Computed values

Crystal & System & Theory & Remark & Formation energy with respect to the stoichiometric interface and N₂ at 0 K, without corrections [eV per N added] \\
\hline
ferroelectric Pca2_1 Hf₀.₅Zr₀.₅O₂(001) film sandwiched between O-terminated RuO₂(100) electrodes under short-circuit conditions & 8 cation planes thick, ordered alloy, rutile RuO2 strained to fit the film, abrupt single-domain model, polarization counted from cubic fluorite, with 1/2 N added for each outermost cation at its top interface, polarized away from the top interface & PBEsol with a finer k-mesh on r2SCAN+rVV10 geometries & not checked against measurements; an energy is sensitive to spin; the reference film became distorted at an interface; includes any change in the interface's reconstruction & 2.14 \\